Computed values

La₅YAg₆ (Cmmm); r²SCAN; Vzz at the Y nucleus: 0.65 ×10²¹ V/m²; EFG asymmetry (Y): 0.90